Simulation summary

When Na3VO3S [#161] is calculated with r2SCAN meta-GGA, the static dielectric constant is 6.7. When calcium polonide [#225] is calculated with r2SCAN and r2SCAN+rVV10, the static dielectric constant is 12.3.